First-principles data

When interstitial H at the Σ9 (221)[1-10] symmetric tilt grain boundary in diamond-cubic Si (most stable site, charge -1, one solute atom per 1.33 nm²) is calculated with r2SCAN (remark: no finite-size charge correction), the shortest H-Si distance from the solute is 1.61 Å, the Bader charge of the H solute is -0.64 e and the Voronoi volume of the H solute is 17.4 Å³.